Calculated properties

AlN(101̄0) with one OH adsorbed at each top-layer Al site and one H at each top-layer N site, Mo atom (in ClMoO2; bonded to 2 O and Cl, and to 2 O of the surface) of the adsorbed product of the step O-H* + MoO2Cl2 → O-MoO2Cl* + HCl, surface coverage 1.08 nm⁻² / r2SCAN on r2SCAN+rVV10 geometries (remark: the surface is metastable, as it has a lower form; the product may have lower forms; less sure, as electrons probably drifted into a level that the hole pulls down) / Bader charge of Mo with the core hole (hole charge included) 2.32 e / adsorbate's uptake of Bader electrons in response to core ionisation (overstates the charge transfer) 0.40
lone molybdenum adatom on suspended monolayer 1H-WSe₂ with one oxygen dopant replacing an Se atom of the upper face, where the adatom comes to rest after approaching the upper face / r2SCAN+rVV10 / Bader partial charge of molybdenum 0.42 e / local magnetic moment on the Mo atom from Hirshfeld partitioning 5.03 Bohr magnetons / spin moment of the whole cell (N↑ − N↓) 6 Bohr magnetons / d_min(Mo–O) 2.42 angstrom / d_min(Mo–Se) 2.98 angstrom / d_min(Mo–W) 3.48 angstrom
Mo atom inserted into amorphous Nb₂O₅, charge state 0, averaged over cells / r²SCAN (remark: a learned potential made the glass) / Bader charge of Mo in the initial-state minimum before the hop 1.52 e / total magnetisation at the starting point of the migration path 0 Bohr magnetons / first-neighbor distance of Mo at the starting point of the migration path 2.03 angstrom / initial-state strain energy of the glass matrix for migration 3.29 eV
2H-MoS₂, O-H pair (O_S–Hᵢ), 2H polytype, at the measured lattice, charge +1, atom: Mo with 1 O at 2.17 Å and 5 S at 2.39 to 2.40 Å, 2.2 Å from the defect / r²SCAN / ground-state partial charge on molybdenum from Bader analysis 1.33 e / Bader charge difference Δq of Mo (defective minus pristine crystal) 0.07 e
one Mo atom on free-standing pristine monolayer 1H-MoS2, at 2% biaxial tension, where it lands / r2SCAN+rVV10 / Bader partial charge of molybdenum 0.93 e / local magnetic moment on the Mo atom from Hirshfeld partitioning 2.90 Bohr magnetons / spin moment of the whole cell (N↑ − N↓) 4 Bohr magnetons / d_min(Mo–S) 2.27 angstrom / smallest Mo···Mo distance 2.77 angstrom
single Mo atom on free-standing ML h-BN with an N-rich 5-7 tilt grain boundary (N-N bonds, misorientation 21.8°), adsorbed from below / r2SCAN+rVV10 / Bader partial charge of molybdenum 0.09 e / local magnetic moment on the Mo atom from Hirshfeld partitioning 5.66 Bohr magnetons / spin moment of the whole cell (N↑ − N↓) 6 Bohr magnetons / d_min(Mo–B) 2.90 angstrom
bare W(110), Mo atom (in Cl3Mo; bonded to 3 Cl, and to 4 W of the surface) of the adsorbed product of the step MoCl4* → MoCl3* + Cl* (earlier: MoCl5 dissociates at its bond to Cl), coverage 0.88 per nm² / r2SCAN on r2SCAN+rVV10 geometries (remark: the product may have lower forms) / Bader effective charge of molybdenum in the ground state 0.55 e / Bader charge of Mo with the core hole (hole charge included) 0.20 e / adsorbate's uptake of Bader electrons in response to core ionisation (overstates the charge transfer) 1.28
bare Mo(110), surface Mo atom (bonded to 10 Mo, and to Ge of the adsorbate; 0.1 Å above the adsorbate-free surface's top heavy atom) beside reacted GeH4 (split into GeH (on Mo) and 3 × H (on Mo)), coverage 0.89 per nm² / r2SCAN on r2SCAN+rVV10 geometries (remark: other products may be lower) / Bader effective charge of molybdenum in the ground state 0.09 e / Bader charge of Mo with the core hole (hole charge included) -0.35 e
Ni-site Mo in amorphous Ni₅₀Ta₅₀, mean value over the sites sampled / r²SCAN (remark: a learned potential made the glass) / Bader partial charge of molybdenum -0.24 e / Bader volume of Mo 16.3 Å³ / magnetic moment on Mo 0.0 Bohr magnetons / distance from Mo to its nearest neighbor 2.44 angstrom
bare Rh(111), Mo atom (in ClMoO2; bonded to 2 O and Cl, and to Rh of the surface) of the adsorbed product of the step MoO2Cl2 → MoO2Cl* + Cl*, coverage 1.01 per nm² / r2SCAN on r2SCAN+rVV10 geometries (remark: the product may have lower forms) / Bader effective charge of molybdenum in the ground state 1.99 e / Bader charge of Mo with the core hole (hole charge included) 1.54 e / adsorbate's uptake of Bader electrons in response to core ionisation (overstates the charge transfer) 1.16
Mo atom inserted into amorphous TaC, largest-void insertion with ionic relaxation, mean of the per-site values / r²SCAN (remark: a learned potential made the glass) / Bader charge of Mo at rest 0.84 e / QTAIM atomic volume of Mo at the equilibrium position 14.1 Å³ / μ(Mo) at the equilibrium site 0.0 Bohr magnetons / d_NN of Mo at its relaxed site 2.08 angstrom
interstitial Mo in amorphous SiBCN containing 8% H, charge state q = +1, lowest-energy site per supercell, averaged over supercells / r²SCAN (remark: the glass is a bond-switching model; the guest binds to a flaw of the glass in some cells) / Bader partial charge of molybdenum 1.37 e / spin moment of the whole cell (N↑ − N↓) 1.7 Bohr magnetons
single Mo atom on freestanding pristine graphene, adatom at its binding site / r2SCAN+rVV10 / Bader partial charge of molybdenum 0.21 e / local magnetic moment on the Mo atom from Hirshfeld partitioning 5.42 Bohr magnetons / spin moment of the whole cell (N↑ − N↓) 6 Bohr magnetons / d_min(Mo–C) 2.56 angstrom
a-Al₂O₃ with F coverage of 7.2 nm⁻², Mo atom (in F6Mo; bonded to 6 F, and to O of the surface) of reacted MoF6 (turned into F6MoO (with O from the slab, on Al)), surface coverage 0.90 nm⁻² / r2SCAN on r2SCAN+rVV10 geometries (remark: one small patch, and a learned potential made the glass; the surface is metastable, as it has a lower form; other products may be lower) / Bader effective charge of molybdenum in the ground state 3.00 e
TiB₂ (P6/mmm, #191), interstitial Mo diffusion / r²SCAN / q_Bader(Mo) at the transition state 0.11 e / magnetic moment of Mo at the transition state 0.0 Bohr magnetons / relaxation volume at the saddle point 25.8 Å³ / nearest molybdenum-titanium distance at the transition state 1.98 angstrom / nearest molybdenum-boron distance at the transition state 1.99 angstrom
CoSi₂ (Fm3̄m, #225), interstitial Mo diffusion / r²SCAN / q_Bader(Mo) at the transition state 0.08 e / magnetic moment of Mo at the transition state 0.0 Bohr magnetons / relaxation volume at the saddle point 14.9 Å³ / nearest molybdenum-silicon distance at the transition state 2.34 angstrom / nearest molybdenum-cobalt distance at the transition state 2.82 angstrom
single Mo atom on a suspended 1T-PtSe₂ monolayer containing a single Pt vacancy, where the adatom comes to rest after approaching the upper face / r2SCAN+rVV10 / Bader partial charge of molybdenum 0.93 e / local magnetic moment on the Mo atom from Hirshfeld partitioning 2.99 Bohr magnetons / spin moment of the whole cell (N↑ − N↓) 4 Bohr magnetons / d_min(Mo–Se) 2.42 angstrom / d_min(Mo–Pt) 2.69 angstrom
Ta (Im3̄m, #229), Mo substituting for Ta at the unstable stacking fault for 1/2[11̄1] slip on (110) / r²SCAN / Bader charge on Mo at the site closest to the fault plane -0.66 e / nearest-neighbour distance of Mo at the site closest to the fault plane 2.745 angstrom / QTAIM charge of Mo at a site remote from the fault -0.65 e / shortest interatomic distance to Mo at a site far from the fault 2.801 angstrom / relaxation volume at a bulk-like site far from the fault plane -2.7 Å³
NbN (P6̄m2, #187), interstitial Mo diffusion / r²SCAN / net atomic charge of Mo from Bader analysis, lowest-energy state 0.63 e / magnetic moment of Mo in the lowest-energy state 0.0 Bohr magnetons / relaxation volume Ω_rel of the lowest-energy state 28.6 Å³ / shortest Mo–N interatomic distance in the most stable configuration 1.90 angstrom / shortest Mo–Nb interatomic distance in the most stable configuration 2.26 angstrom
Ir (Fm-3m), Mo on Ir's site at the intrinsic stacking fault on (111) / r²SCAN / Bader charge on Mo at the site closest to the fault plane 1.22 e / nearest-neighbour distance of Mo at the site closest to the fault plane 2.698 angstrom / QTAIM charge of Mo at a site remote from the fault 1.22 e / shortest interatomic distance to Mo at a site far from the fault 2.702 angstrom / relaxation volume at a bulk-like site far from the fault plane 0.9 Å³
HfN (Fm-3m), Mo migration by the interstitial mechanism / r²SCAN / q_Bader(Mo) at the transition state -0.01 e / magnetic moment of Mo at the transition state 0.0 Bohr magnetons / relaxation volume at the saddle point 27.8 Å³ / nearest molybdenum-nitrogen distance at the transition state 2.07 angstrom / nearest molybdenum-hafnium distance at the transition state 2.26 angstrom
extra Mo atom in borosilicate glass with four B to 15 Si, charge state q = +1, lowest-energy site per supercell, averaged over supercells / r²SCAN (remark: the glass is a bond-switching model) / Bader partial charge of molybdenum 0.88 e / spin moment of the whole cell (N↑ − N↓) 5 Bohr magnetons
additional Mo atom in organosilicate glass (SiCOH) containing one CH3 group for every three Si, charge state +1, averaged over cells / r²SCAN (remark: the glass is a bond-switching model) / q_Bader(Mo) at the migration saddle 0.90 e / total magnetization at the diffusion saddle point 5 Bohr magnetons / distance from Mo to its nearest atom at the transition state of migration 2.31 angstrom / deformation energy of the glass at the diffusion transition state 0.46 eV
non-crystalline HfO₂ carrying 6.7 OH per nm² of surface, Mo atom (in ClMoO2; bonded to 2 O and Cl, and to 2 O of the surface) of the adsorbed product of the step O-H* + MoO2Cl2 → O-MoO2Cl* + HCl, surface coverage 0.84 nm⁻² / r2SCAN on r2SCAN+rVV10 geometries (remark: one small patch, and a learned potential made the glass; the product may have lower forms; less sure, as electrons probably drifted into a level that the hole pulls down) / Bader charge of Mo with the core hole (hole charge included) 2.34 e / adsorbate's uptake of Bader electrons in response to core ionisation (overstates the charge transfer) 0.57